CoPd in Pmmn, No. 59 was studied in DFT-r2SCAN, where its net magnetic moment μ equals 1.1 μ_B/atom. Experiment gives CoPd (Fm-3m) a saturation moment per atom of 1.16 μB (extrapolated to 0 K and infinite field, magnetic induction).
Within DFT-PBE, AuCuFe2Bi2(001) surface in P-4m2, No. 115 (thickness t = 22.7 Å) is found to have a net magnetic moment μ of 0.9 μ_B/atom.
Within DFT-PBE, the (010) surface of FeNiB2 in Amm2 (7.3 Å film) is found to have a net magnetic moment μ of 0.3 μ_B/atom.
Within DFT-PBEsol, RbFe2As2 in I4/mmm, No. 139 is found to have a net magnetic moment μ of 0.3 μ_B/atom.
Within DFT-PBE, LiFe6Ge4(0001) surface in R-3m, No. 166 (thickness t = 6.4 Å) is found to have a net magnetic moment μ of 1.1 μ_B/atom.
Co2NiPt2CuAl6 in Pmm2, No. 25 was studied in DFT-PBE, where its net magnetic moment μ equals 0.1 μ_B/atom.
Within DFT-PBEsol, Co5Ni in P2/m, No. 10 is found to have a net magnetic moment μ of 1.5 μ_B/atom.
The (110) surface of TiCrN2 in P4/mmm (6.2 Å film) was studied in DFT-PBEsol, where its net magnetic moment μ equals 0.7 μ_B/atom.
Within DFT-HSE06, an atomically thin sheet of MgFeClI3 is found to have a net magnetic moment μ of 0.7 μ_B/atom.
Within DFT-PBE, the (010) surface of CoNiF4 in Cmmm (10.0 Å film) is found to have a net magnetic moment μ of 0.8 μ_B/atom.
MnNiTiO4 in Imma, No. 74 was studied in DFT-PBEsol (remark: not the ground state), where its net magnetic moment μ equals 1.0 μ_B/atom.
Within DFT-PBEsol, CoCu(11-20) surface in P-6m2, No. 187 (thickness t = 4.9 Å) is found to have a net magnetic moment μ of 0.9 μ_B/atom.
Within WC, Fe3Sn(0001) surface in P63/mmc, No. 194 (thickness t = 8.5 Å) is found to have a net magnetic moment μ of 1.7 μ_B/atom.
Within DFT-PBE, a slab model of the (0001) surface of FeCo2 (film thickness ~12 Å, {111}-oriented with respect to the parent cubic axes) is found to have a net magnetic moment μ of 1.9 μ_B/atom.
Within DFT-r2SCAN, Sr2ZrMnO6 in P4/mmm, No. 123 (remark: not the ground state) is found to have a net magnetic moment μ of 0.3 μ_B/atom.
RhCuF8 in Imm2 was studied in r2SCAN+rVV10, where its net magnetic moment μ equals 0.2 μ_B/atom.